| Formula | Space group | System | Method | Remark | Result |
|---|---|---|---|---|---|
| Si3As4 | P31c, No. 159 | (0001) in-plane biaxial strain of -2.4% | PBEsol | - | total energy per atom referenced to zero strain 8.521 meV/atom; average in-plane stress (σ_xx + σ_yy)/2 (tensile > 0) -2.501 GPa |
| Zn3STe2 | C222, No. 21 | (001) in-plane biaxial strain of -2.4% | Stillinger-Weber (force field) | - | total energy per atom referenced to zero strain 10.75 meV/atom; average in-plane stress (σ_xx + σ_yy)/2 (tensile > 0) -2.956 GPa |
| Ba6GeN2Te | P-6m2, No. 187 | (0001) in-plane biaxial strain of -0.5% | PET-MAD-S 1.6 (machine-learned potential) | - | total energy per atom referenced to zero strain 0.353 meV/atom; average in-plane stress (σ_xx + σ_yy)/2 (tensile > 0) -0.352 GPa |
| Sn2Si3 | Cm, No. 8 | (001) in-plane biaxial strain of -1% | GFN1-xTB (tight binding) | - | total energy per atom referenced to zero strain 1.765 meV/atom; average in-plane stress (σ_xx + σ_yy)/2 (tensile > 0) -1.043 GPa |
| PbSnNb2O6 | P4/mmm, No. 123 | (100) in-plane biaxial strain of +0.8% | PBEsol | doubtful | total energy per atom referenced to zero strain 1.804 meV/atom |
| VW | Cmmm, No. 65 | (001) in-plane biaxial strain of +2% | PBE | doubtful: it includes the strain energy of another functional's geometry | total energy per atom referenced to zero strain 0.629 meV/atom |
| NbWS2Se2 | - | 2D slab, under an in-plane biaxial strain of -1.6% | PET-MAD-S 1.6 (machine-learned potential) | - | total energy per atom referenced to zero strain 6.287 meV/atom; average in-plane stress σ_2D (+ tensile, − compressive) -1.997 N/m |
| MgZn3O4 | P3m1, No. 156 | (0001) in-plane biaxial strain of +1% | rigid-ion Morse (force field) | - | total energy per atom referenced to zero strain 1.167 meV/atom; average in-plane stress (σ_xx + σ_yy)/2 (tensile > 0) 1.548 GPa |